DFT results

compound & symmetry & case & method & remark & formation energy [eV] \\
\hline
Mg4P2Se & P4/mmm & neutral P-on-Se antisite, 28-atom cell, from the pure elements & PBE+D3(BJ) & doubtful: it includes the strain energy of another functional's geometry & 1.70 \\
trigonal lithium niobate & - & neutral Va$_{Li}$ center, 40-atom host supercell, chemical potentials taken from the elemental phases & MACE-MPA-0 (machine-learned potential) & - & 4.47 \\
TaMoSe2Te2 & P-6m2 & neutral Mo-on-Te antisite, 24-atom cell, from the pure elements & MACE-MPA-0 (machine-learned potential) & doubtful: it includes the strain energy of another functional's geometry & 2.80 \\
ordered ZnS$_{0.5}$Te$_{0.5}$ & No. 156 & neutral Va$_{Te}$ center (site 3 of 3), 36-atom host supercell, chemical potentials taken from the elemental phases & PET-OMat-S (machine-learned potential) & - & 2.58 \\
ordered W$_{0.5}$Mo$_{0.5}$Te$_{0.5}$Se$_{1.5}$ & No. 8 & neutral Va$_{Mo}$ center (next to 4 Se and 2 Te), 24-atom host supercell, chemical potentials taken from the elemental phases & PBEsol & doubtful: it includes the strain energy of another functional's geometry & 4.21 \\
α-PbO2-type silica & - & neutral Va$_{O}$ center, Si-rich case, periodic cell with 24 atoms & PET-OMat-S (machine-learned potential) & - & 2.45 \\
GeBi$_2$Te$_4$ & No. 166 & neutral Va$_{Bi}$ center, 28-atom host supercell, chemical potentials taken from the elemental phases & rVV10 & - & 2.20 \\
CdZnIn4O8 & F-43m & neutral O interstitial, 28-atom cell, from the pure elements & PBE+D3 & doubtful: it includes the strain energy of another functional's geometry & 1.76 \\
ordered Hf$_{0.75}$Zr$_{0.25}$C & No. 65 & neutral Va$_{C}$ center (next to 4 Hf and 2 Zr), 32-atom host supercell, chemical potentials taken from the elemental phases & MACE-MPA-0 (machine-learned potential) & - & 1.26 \\
Cd$_6$SSe$_2$Te$_3$ & No. 156 & neutral Se$_{Te}$ center (site 3 of 3), 36-atom host supercell, chemical potentials taken from the elemental phases & PBEsol & - & -0.44 \\
Ta$_3$Ge$_2$Si$_4$ & No. 5 & neutral Va$_{Si}$ center (next to 5 Si and 5 Ta), 27-atom host supercell, chemical potentials taken from the elemental phases & MACE-MPA-0 (machine-learned potential) & - & 1.74 \\
CuO & P42/mmc & neutral N interstitial, 32-atom cell, Cu-rich & PET-OMAD-S (machine-learned potential) & - & 2.46 \\